alpha-Al2O3 (space group R-3c), Nb on Al's site, charge -1, spin 3/2, about C3 symmetry by PBEsol on HSE06 geometries -> net spin on all the Al atoms 0.14 electrons, net spin on all the Nb atoms 2.09 electrons, net spin on all the O atoms 0.76 electrons
wurtzite aluminum nitride (space group P6₃mc, #186), nearest-neighbor Ca(Al)–C(N) pair, charge -1, spin 1/2, about C3v symmetry by r²SCAN on HSE06 geometries -> net spin on all the Al atoms 0.04 electrons, net spin on all the C atoms 0.71 electrons, net spin on all the Ca atoms 0.09 electrons, net spin on all the N atoms 0.17 electrons